| Compound | Symmetry | Case | Functional | Remark | Result |
|---|---|---|---|---|---|
| a-InGaZnO4 model prepared by cooling at 270 K/ps | - | O atom (bonded to 1 Ga and 3 Zn; to 1 Ga and 2 Zn without the defect; 3.19 Å from the defect) at an O vacancy with one H 4.0 Å away (charge +1; as H on metal; the missing O was bonded to 1 In and 2 Zn; the metals nearest to the vacant site are Zn at 1.8 Å, In at 2.2 Å, Zn at 2.3 Å, In at 2.8 Å and Ga at 3.1 Å) | r²SCAN | not checked against measurements; a learned potential made the glass; includes a lasting rearrangement of the glass; without the cell's charged background, about 0.2 eV higher per unit of positive charge; with the core hole its sign may differ | O 1s binding energy shift without final-state effects, relative to the O average in the defect-free film 0.15 eV; initial-state O 1s core-level binding energy shift relative to the same atom in the defect-free structure 0.40 eV |
| O-site F in amorphous Ga-Zn mixed oxide ([Ga]:[Zn] = 5:1) | - | averaged over 6 sites with 3 Ga around the substituted O | HSE | a learned potential made the glass; not checked against measurements; the sites that gave a value needn't be typical | O vacancy filling energy relative to ½F2 (q = 0 empty, q = +1 filled, E_F at the CBM, negative if exothermic) -3.66 eV; O vacancy filling energy relative to ½F2 (q = +2 empty, q = +1 filled, E_F at the CBM, negative if exothermic) -5.15 eV |
| the gas-phase dissociative ionization e⁻ + PtMe3(NH2) → PtMe3⁺ + NH2 + 2 e⁻ | - | - | ωB97M-V//ωB97X-D3(BJ) | not checked against measurements | minimum energy thermochemically required for the reaction at 0 K 9.12 eV |
| adsorbate-free Mo(110) | - | band of the symmetric Mo-C stretch of CH bonded to two C and Mo (one mode per cell) at the reacting site after the step aniline → NHPh* + H* (aniline dissociates at a bond to H), cell area 1.1 nm² | rev-vdW-DF2 | the product may have lower forms | d_avg of the bonds involved in the stretching mode 2.345 Å |
| Ta_Ni defect at a site 5.2 Å under the (100) surface of ferromagnetically ordered Ni | - | - | r2SCAN+rVV10 on rescaled rev-vdW-DF2 geometries | the same calculation in rev-vdW-DF2 missed its lab check on pure metals | reaction energy for substituting Ta for Ni, consuming solid Ta and forming ferromagnetic solid Ni -0.57 eV |
| zinc-blende GaAs | F-43m | Zn on Ga's site next to a vacancy of As, charge -1, spin 1/2, about Cs symmetry, nucleus: Ga with 4 As at 2.45 to 2.46 Å, 4.15 Å from the atom with the most spin | PBEsol on HSE06 geometries | this charge is never the stable one | Voronoi spin population of the atom 0.025 electrons |
| reaction Mo(HN(CH3)2)(N(CH3)2)2(NH2)* → Mo(N(CH3)2)2(NH2)* + HN(CH3)2* on Mo/N-terminated β-Mo2N(001) | - | - | rev-vdW-DF2 | this method puts whole depositions too far uphill | reaction energy relative to isolated adsorbed species, without coadsorbate interactions -0.43 eV |
| non-crystalline MgSiO3 | - | one H2O molecule | PBE0-D3(BJ) on r2SCAN+rVV10 geometries | not checked against measurements; a learned potential made the glass; for the intact gas, which may also react with the glass | solution energy at the most stable site (relative to the free gas, negative if bound, median of 5 cells) -1.36 eV |
| Mg-substituted polar orthorhombic Hf0.5Zr0.5O2 with Mg on 3.12% of cation sites, having compensating vacancies on 1.56% and uncompensated vacancies on 1.56% of its O sites | - | no applied stress, one SQS realization with cell contents Zr16Hf15MgO62 | r²SCAN | not checked against measurements | B_H 198 GPa; arithmetic mean of the Voigt and Reuss shear moduli 101 GPa |
| Al7BN8 | Cm | Ir incorporated on the B sublattice (Ir(B)), ordered alloy | DD-RSH-CAM | - | nearest-neighbor Ir-N distance (charge state +2) 1.91 Å; magnitude of the Ir displacement from its lattice site for defect charge +2 0.28 Å; nearest-neighbor Ir-N distance (charge state +1) 1.99 Å; magnitude of the Ir displacement from its lattice site for defect charge +1 0.31 Å; nearest-neighbor Ir-N distance (charge state 0) 2.07 Å; magnitude of the Ir displacement from its lattice site for defect charge 0 0.29 Å |
| pristine surface of amorphous Al2O3 | - | surface Al atom (bonded to 3 O, and to Cl of the adsorbate; 0.5 Å below the adsorbate-free surface's top heavy atom) beside intact adsorbed AlCl3, 0.90 nm⁻² coverage | r2SCAN+rVV10 | one small patch, and a learned potential made the glass; partly dissociated, with a bond stretched by over 18%; a bond of the surface opens | minimum Al–O bond length 1.74 Å; maximum bond distance r_max(Al–O) 1.78 Å; aluminum–chlorine bond distance to the adsorbate 2.18 Å |
| a-In–Ga–Zn–O with cation ratio In:Ga:Zn = 1:2:1 | - | O atom (bonded to 2 Ga and 2 Zn; 2.53 Å from the defect) at interstitial H (charge +1; as a hydroxyl; nearest metals Ga at 2.4 Å, Ga at 2.4 Å, Zn at 2.6 Å, Zn at 2.7 Å and In at 2.8 Å) | r²SCAN | such values missed their lab check; a learned potential made the glass; the sign means little, as η is near 1 | ¹⁷O QCC (C_Q) -1.30 MHz; EFG tensor asymmetry 0.99 |
| amorphous ternary oxide containing gallium and zinc in a mole ratio of 1 to 5 | - | O atom (bonded to 1 Ga and 2 Zn; 3.20 Å from the defect) at an O vacancy with one H 2.1 Å away (charge -1; as H on metal; the missing O was bonded to 1 Ga and 2 Zn; the metals nearest to the vacant site are Ga at 1.4 Å, Zn at 1.7 Å, Zn at 1.7 Å, Zn at 2.9 Å and Ga at 3.2 Å) | r²SCAN | such values missed their lab check; a learned potential made the glass; metals trap two of the electrons, and in HSE06 such forms are almost never as stable as charge +1 | ¹⁷O QCC (C_Q) 5.17 MHz; EFG tensor asymmetry 0.48 |
| interstitial H near the SiO2/Ge(001) interface | - | 7.2 Å on the Ge side of interface 2, coordinated by 2 Ge at charge +1 and by 1 Ge at charge -1 | HSE | one site in one model | total spin magnetic moment (q = +1) 0.00 μ_B; shortest bond length of the H atom, to Ge, charge state +1 1.667 Å; Q(H) from IAO analysis, charge state +1 -0.10 e |
| the gas-phase dissociative ionization e⁻ + YCl2(NHtBu) → YCl2⁺ + NHtBu + 2 e⁻ | - | - | ωB97M-V//ωB97X-D3(BJ) | not checked against measurements | minimum energy thermochemically required for the reaction at 0 K 10.71 eV |
| a Ge dangling bond (backed by two O and one Ge) near the interface of GeO2 on Ge(001) (model 2) | - | 1.1 Å into the amorphous GeO2 from interface 1, total charge 0, reaction: Ge• + NH3 → Ge-NH2 + H | r2SCAN + transition-state theory with a kT/h prefactor | one path at one site in one model; the bonds that change differ from those named; the released atom ends up bonded, not free; a carrier stays in the bands, so the reacting atoms have another charge; not checked against measurements | log10 k_f (k_f in s⁻¹, ZPE-corrected) at 125 °C -4.3; log10 k_f (k_f in s⁻¹, ZPE-corrected) at 400 °C 3.0; log10(k_reverse [s⁻¹]) at 125 °C, incl. ZPE 1.2; log10(k_reverse [s⁻¹]) at 400 °C, incl. ZPE 6.2 |
| LaF3 surface with (0001) orientation | - | reaction La(acnac)2* + F* + Hacnac(g) → La(acnac)3* + HF(g) (acnac = 4-iminopent-2-en-2-olate) at a top La atom (originally bonded to 9 F), 1.33 nm² surface cell | rev-vdW-DF2//r2SCAN+rVV10 | not checked against measurements; a state may be metastable; crowded by its periodic images | ΔE_rxn for the ligand-uptake step 1.34 eV |
| Ge-H bond breaking of GeH(SiH3)2-H, modeling SiGe, by water with the help of H3PO4 in aqueous medium | - | 3 additional explicit water molecules, 1 M etchant, direct pathway without adduct formation | ωB97M-V/SMD//B3LYP-D4 | this method missed its lab check; ωB97M-V's barriers for Ge and SiGe are far above those from measured etch rates | free energy of activation ΔG_act (25 °C, max. rise from reactants or any prior minimum) 149.7 kJ/mol; log10 of the per-bond transition state theory rate in s⁻¹ at 25 °C in 1 M etchant -13.4; Eyring log(k_2/M⁻¹ s⁻¹) per bond at 25 °C and infinite dilution -13.4 |
| m-ZrO2 | - | Au incorporated on the Zr sublattice (Au(Zr)), q = -2, S = 1/2, approximately C1 symmetry | DD-PBE0 on HSE06 geometries | - | total gold spin population 0.54 electrons; total oxygen spin population 0.43 electrons; total zirconium spin population 0.03 electrons |
| α-quartz SiO2(10-10) surface with 7.6 vicinal Si-OH groups per nm² | - | etch step (*O)SiF3 + H2O(g) → *OH + SiF3(OH)(g) (H2O breaking the last Si-O back bond; once the site has reacted with 2 HF), 1.31 nm² surface cell | HSE06-D3(BJ)//r2SCAN+rVV10 | r2SCAN+rVV10 missed its lab check on barriers | activation energy from the adsorbed state 1.30 eV; barrier height relative to the separated reactants 0.63 eV; ΔE‡_rev (adsorbed products → TS) 1.25 eV |
| bare Al(111) substrate | - | ordered monolayer of the carboxylic acid C7H6O2 (R-COOH → RCOO* + ½ H2, R = phenyl), 2-molecule cell, 4.84 molecules/nm² | r2SCAN+rVV10 on rev-vdW-DF2 geometries | this kind of calculation missed its lab check; such changes were mostly too negative; a thicker slab binds a little more weakly | change in work function after coating (Δφ) -1.86 eV |
| amorphous ternary oxide containing gallium and zinc in a mole ratio of 1 to 2 | - | O atom (bonded to 2 Ga and 2 Zn; 3.92 Å from the defect) at an O vacancy holding one H (charge -1; as H on metal; the missing O was bonded to 4 Zn; nearest metals Zn at 1.7 Å, Zn at 2.0 Å, Zn at 2.3 Å, Zn at 2.7 Å and Zn at 3.3 Å) | LAK on r2SCAN geometries | such values missed their lab check; a learned potential made the glass; it may ionize in a larger cell; metals trap two of the electrons, and in HSE06 such forms are almost never as stable as charge +1; includes a lasting rearrangement of the glass | ¹⁷O QCC (C_Q) -2.95 MHz |
| SiH2CH3(ads) → SiHCH3(ads) + H(ads) on HfSi(210) (Si termination, b < c < a setting) | - | - | harmonic transition-state theory on rev-vdW-DF2 | this method missed its lab check on barriers | log₁₀ of the forward rate constant k_f (s⁻¹) at 200 °C 10.8; log₁₀ of the forward rate constant k_f (s⁻¹) at 300 °C 11.2; log₁₀ of the forward rate constant k_f (s⁻¹) at 400 °C 11.6; 300 °C reverse rate constant per site at unit coverages, log10(k/s⁻¹) 11.8 |
| dissociation of adsorbed Ru(cyclo[C(CHCH3)CHCHCHCH]) into Ru* and cyclo[C(CHCH3)CHCHCHCH]* on Ru(0001) | - | - | harmonic transition-state theory on rev-vdW-DF2 | this method missed its lab check on barriers; an adsorbate's ring lies on the surface, and has nearly left its metal; the barrier may be too low, as DFT didn't follow the whole path | log₁₀ of the forward rate constant k_f (s⁻¹) at 200 °C 7.8; log₁₀ of the forward rate constant k_f (s⁻¹) at 300 °C 8.8; log₁₀ of the forward rate constant k_f (s⁻¹) at 400 °C 9.4 |
| gas-phase formation of Hf(SiHCl2)I3 and HI from HfI4 and SiH2Cl2 by silylation | - | - | ωB97X-D3(BJ) | an atom bridges the metal and another atom in the product | ΔS_rxn at 298 K and 1 bar 6.9 J/(mol K); change in zero-point energy on reaction -9.0 kJ/mol |
| diamond-cubic Ge | Fd-3m | defect pair of a substitutional N dopant and a substitutional Si dopant (N(Ge)–Si(Ge)), at the measured lattice, charge -1, Cs symmetry, local vibrational mode: the 2nd highest of 5 | r²SCAN | - | fractional contribution of the defect's nitrogen atom to the kinetic energy of the mode 0.87; fractional contribution of the defect's silicon atom to the kinetic energy of the mode 0.07; kinetic energy fraction of the mode localized on the larger contributor of the 2 Ge neighbors at 1.98 Å from the defect N 0.03; mode KE fraction on one Ge at 1.98 Å from defect N (lower of 2 values) 0.03; angle between ⟨110⟩ and the displacement of the defect N atom 0 degrees |
| cleavage of Si3H8* into SiH3SiHSiH3* + H* on a tetragonal WSi2(112) slab terminated by Si and pre-covered by 4.8 CH3 per nm² | - | surface cell area 1.24 nm² | RPBE//rev-vdW-DF2 | the barrier may be too high, as the path starts above the reactants' lowest state; the surface itself rearranges; the layer rearranges into a higher form than its reference, and a lower one may exist; the reactant is unbound in this method, so this means little | E_TS − E_IS, with the adsorbed reactant as initial state 2.16 eV |
| germanium–oxygen bond rupture by the combined action of HF and H3O⁺ in water for the GeF3–OSi(OH)3 cluster representing germanium silicate | - | 3 more waters included explicitly, 1 mol dm⁻³ etchant with its components already associated, proceeds associatively | r2SCAN-D4/SMD//B3LYP-D4 | this method missed its lab check; the change with temperature is unreliable | log10 of the pseudo-first-order Eyring rate constant per bond in s⁻¹ at 80 °C and 1 mol/L preassociated etchant 7.0 |
| a-In–Ga–Zn–O with cation ratio In:Ga:Zn = 5:1:6 | - | O atom (neighbours Ga at 2.00 Å (which has 5 O), Zn at 2.01 Å (4 O), In at 2.06 Å (4 O), Zn at 2.06 Å (4 O); 1.72 Å from the defect) at an O vacancy (charge +2; the missing O was bonded to 2 In and 2 Zn; nearest metals Zn at 2.2 Å, In at 2.2 Å, Zn at 2.6 Å, In at 2.6 Å and Ga at 3.3 Å) | r2SCAN with half a core hole | such values missed their lab check; a learned potential made the glass | ΔE_onset (O K-edge XAS, relative to the same atom without the defect) -0.40 eV; centre-of-gravity shift of the O K-edge absorption spectrum with respect to the same atom in the defect-free cell -0.69 eV |
| reaction Sc(N(CH3)2)3(g) + 1/2 Si2H6(g) → ScSi(s) + 3 CH3NCH2(g) + 3 H2(g) | - | - | rev-vdW-DF2 | this method missed its lab check, putting depositions too far uphill | electronic energy change of the reaction, ΔE 2.55 eV; Gibbs free energy of reaction at 200 °C and 1 bar partial pressure of each gas -0.73 eV; Gibbs free energy of reaction at 300 °C and 1 bar partial pressure of each gas -1.30 eV; Gibbs free energy of reaction at 400 °C and 1 bar partial pressure of each gas -1.88 eV |
| Cp adsorbed on Ir(211) precovered with 5.5 O per nm² | - | surface cell area 1.09 nm² | rev-vdW-DF2 | - | nearest surface Ir distance from adsorbate C 2.14 Å; largest C-C bond length inside the adsorbate 1.48 Å |
| Br atom transfer from adsorbed SiBr2I2 to the Si-terminated Mo5Si3(110) surface, leaving SiBrI2* | - | - | harmonic transition-state theory on RPBE//rev-vdW-DF2 | a much lower path may exist; DFT didn't follow the whole path | log₁₀ of the forward rate constant k_f (s⁻¹) at 200 °C 1.8; log₁₀ of the forward rate constant k_f (s⁻¹) at 300 °C 3.8; log₁₀ of the forward rate constant k_f (s⁻¹) at 400 °C 5.2; 300 °C reverse rate constant per site at unit coverages, log10(k/s⁻¹) 1.7; log10 of the reactive uptake coefficient per gas-surface collision at T = 300 °C -9.1 |